DFT results

Crystal & System & Functional & Remark & r$_{rms}$ of the extra electron's orbital in the relaxed anion [Å] \\
\hline
gaseous Hf(NMe2)3(OAc) & name: (acetato)tris(dimethylamido)hafnium & ωB97M-V//ωB97X-D3(BJ) & the ion is at best metastable & 1.8 \\